At the SevenNet-l3i5 (machine-learned potential) level, LiVF₄ (lithium vanadium fluoride) (I4₁md, no. 109) (+2.4% (100) biaxial strain) shows an energy relative to the unstrained structure of 5.099 meV/atom and an average in-plane stress (tensile positive) of 2.823 GPa.
At the DFT-PBEsol level, Pb₃Ti₂SnO₉ (lead titanium tin oxide) (P4mm, no. 99) (-2% (100) biaxial strain) shows an energy relative to the unstrained structure of 7.199 meV/atom and an average in-plane stress (tensile positive) of -4.468 GPa.
According to GFN1-xTB (tight binding), Ga5AlP3As3 (Pmm2) (+2% uniaxial strain along [001]) has an energy relative to the unstrained structure of 1.796 meV/atom and a uniaxial tensile stress (negative in compression) of 1.284 GPa.
At the PET-OMat-S (machine-learned potential) level, Al2NP (P3m1) (-4.5% biaxial strain in the (0001) plane) shows an energy relative to the unstrained structure of 39.84 meV/atom and an average in-plane stress (tensile positive) of -9.940 GPa.